{"formula": "monoclinic mercury gallium telluride", "sg": "#7", "xc": "HSE06", "computed minimum direct band gap [eV]": 1.56}
{"formula": "rhombohedral CoNiSi₄", "sg": "#166", "xc": "r²SCAN", "cell volume per atom [Å³/atom]": 13}
{"formula": "orthorhombic RbTaO₂(OH)₂", "sg": "#31", "xc": "r²SCAN", "magnetization M [Bohr magnetons per atom]": 0.0}
{"formula": "rhombohedral silicon(IV) oxide", "sg": "#148", "xc": "r²SCAN", "formation energy per atom [eV atom⁻¹]": -3.0, "lab value": "SiO2 (alpha, P3121): formation enthalpy = -910.94 kJ/mol (298 K)"}
{"formula": "cubic ScPd₃H", "sg": "#221", "xc": "PBEsol with the coupling to phonons", "Sommerfeld constant γ [mJ/(mol K²)]": 1.01}
{"formula": "tetragonal CaTl₂Pb", "sg": "#99", "xc": "r²SCAN", "cell volume per atom [Å³/atom]": 29}
{"formula": "CsNa2HSe2", "sg": "I4mm", "xc": "r²SCAN", "magnetization M [Bohr magnetons per atom]": 0.0}
{"formula": "orthorhombic Nb₆Cu₅Ga₂", "sg": "#19", "xc": "r²SCAN", "mass per unit volume [g cm⁻³]": 8.77, "decomposition energy (negative if stable) [meV atom⁻¹]": 15, "energy of cohesion [eV atom⁻¹]": 5.07, "DOS(E_F) [per eV per atom]": 0.69}